In3AlP2As2 (space group C2)
functional: AM05
calculated widest gap near the Fermi level: 0.666 eV
calculated gap between filled and empty levels: 0.666 eV